Calculated properties

compound; system; method; remark; result
non-crystalline In–Ga–Zn oxide with [In]:[Ga]:[Zn] = 3:2:1; "In atom (bonded to 5 O; 3.47 Å from the defect) at interstitial H (charge -1; as H on metal; nearest metals In at 1.8 Å, Ga at 2.5 Å, Zn at 2.7 Å, In at 3.0 Å and Ga at 3.1 Å)"; LAK on r2SCAN geometries; "such values missed their lab check, which had only other elements; a learned potential made the glass; usually not the lowest form at this charge"; quadrupole coupling C_Q of ¹¹⁵In 256 MHz
amorphous oxide of In and Ga in the atomic ratio 1:2; "In atom (bonded to 6 O; 2.95 Å from the defect) at interstitial H (charge +1; as a hydroxyl; nearest metals Ga at 2.3 Å, In at 2.4 Å, In at 2.6 Å, Ga at 2.7 Å and In at 2.9 Å)"; r²SCAN; "such values missed their lab check, which had only other elements; a learned potential made the glass"; "quadrupole coupling C_Q of ¹¹⁵In 215 MHz; field-gradient asymmetry η 0.33"
amorphous In-Zn oxide (In:Zn = 5:1); "In atom (bonded to 5 O and 1 H; to 6 O without the defect; 1.96 Å from the defect) at an O vacancy holding one H (charge -1; as H on metal; the missing O was bonded to 3 In; nearest metals In at 1.9 Å, In at 2.0 Å, In at 3.4 Å, In at 3.5 Å and Zn at 3.5 Å)"; HSE06 on r2SCAN geometries; "such values missed their lab check, which had only other elements; a learned potential made the glass; it may ionize in a larger cell; metals trap two of the electrons, and in HSE06 such forms are almost never as stable as charge +1"; quadrupole coupling C_Q of ¹¹⁵In -116 MHz
amorphous oxide of In and Zn in the atomic ratio 2:1; "In atom (bonded to 6 O; 3.85 Å from the defect) at interstitial H (charge -1; as a hydroxyl; nearest metals In at 2.2 Å, In at 2.5 Å, Zn at 2.5 Å, In at 2.9 Å and Zn at 3.2 Å)"; LAK on r2SCAN geometries; "such values missed their lab check, which had only other elements; a learned potential made the glass; it may ionize in a larger cell; metals trap two of the electrons, and in HSE06 such forms are almost never as stable as charge +1"; quadrupole coupling C_Q of ¹¹⁵In 44 MHz
amorphous oxide of In and Ga in the atomic ratio 2:1; "In atom (bonded to 6 O; 3.77 Å from the defect) at an O vacancy holding two H (charge +2; as one H on metal and a hydroxyl; the missing O was bonded to 1 In and 2 Ga; nearest metals Ga at 2.0 Å, Ga at 2.1 Å, In at 2.4 Å, In at 3.0 Å and Ga at 3.7 Å)"; r²SCAN; "such values missed their lab check, which had only other elements; a learned potential made the glass"; "quadrupole coupling C_Q of ¹¹⁵In 191 MHz; field-gradient asymmetry η 0.88"
amorphous In2O3; "In atom (bonded to 6 O; 2.62 Å from the defect) at an O vacancy with one H 2.1 Å away (charge -1; as H on metal; the missing O was bonded to 3 In; the metals nearest to the vacant site are In at 1.6 Å, In at 1.8 Å, In at 2.1 Å, In at 3.6 Å and In at 3.8 Å)"; LAK on r2SCAN geometries; "such values missed their lab check, which had only other elements; a learned potential made the glass; it may ionize in a larger cell; metals trap two of the electrons, and in HSE06 such forms are almost never as stable as charge +1"; quadrupole coupling C_Q of ¹¹⁵In -271 MHz
non-crystalline In–Ga–Zn oxide with [In]:[Ga]:[Zn] = 3:1:1; "In atom (bonded to 4 O and 1 H; to 5 O without the defect; 1.88 Å from the defect) at interstitial H (charge -1; as H on metal; nearest metals Ga at 1.8 Å, In at 1.9 Å, Zn at 3.0 Å, In at 3.4 Å and In at 3.4 Å)"; r²SCAN; "such values missed their lab check, which had only other elements; a learned potential made the glass; usually not the lowest form at this charge; the sign means little, as η is near 1"; "quadrupole coupling C_Q of ¹¹⁵In -211 MHz; field-gradient asymmetry η 0.94"
non-crystalline In–Ga–Zn oxide with [In]:[Ga]:[Zn] = 10:1:1; "In atom (bonded to 6 O; 2.06 Å from the defect) at an O vacancy (charge +2; the missing O was bonded to 4 In; nearest metals In at 2.1 Å, In at 2.2 Å, In at 2.5 Å, In at 2.7 Å and In at 3.0 Å)"; r²SCAN; "such values missed their lab check, which had only other elements; a learned potential made the glass; includes a lasting rearrangement of the glass"; "quadrupole coupling C_Q of ¹¹⁵In 123 MHz; field-gradient asymmetry η 0.69"
non-crystalline In–Ga–Zn oxide with [In]:[Ga]:[Zn] = 4:1:1; "In atom (bonded to 5 O; 3.63 Å from the defect) at an O vacancy holding one H (charge +1; as H on metal; the missing O was bonded to 4 In; nearest metals In at 2.1 Å, In at 2.3 Å, In at 2.5 Å, In at 2.6 Å and Ga at 3.3 Å)"; HSE06 on r2SCAN geometries; "such values missed their lab check, which had only other elements; a learned potential made the glass; the sign means little, as η is near 1"; quadrupole coupling C_Q of ¹¹⁵In 214 MHz
amorphous In-Ga oxide (In:Ga = 1:1); "In atom (bonded to 5 O; to 6 O without the defect; 2.59 Å from the defect) at an O vacancy (charge 0; the missing O was bonded to 3 In and 1 Ga; nearest metals Ga at 1.6 Å, In at 2.1 Å, In at 2.6 Å, In at 2.6 Å and Ga at 3.6 Å)"; LAK on r2SCAN geometries; "such values missed their lab check, which had only other elements; a learned potential made the glass"; quadrupole coupling C_Q of ¹¹⁵In 196 MHz
amorphous oxide of In and Ga in the atomic ratio 3:1; In atom (bonded to 5 O at 2.04 to 2.22 Å), defect-free quenched configuration #5; HSE06 on r2SCAN geometries; "such values missed their lab check, which had only other elements; a learned potential made the glass"; quadrupole coupling C_Q of ¹¹⁵In 293 MHz
non-crystalline In–Ga–Zn oxide with [In]:[Ga]:[Zn] = 2:1:3; In atom (bonded to 6 O at 2.08 to 2.48 Å), defect-free quenched configuration #6; r²SCAN; "such values missed their lab check, which had only other elements; a learned potential made the glass"; "quadrupole coupling C_Q of ¹¹⁵In -206 MHz; field-gradient asymmetry η 0.82"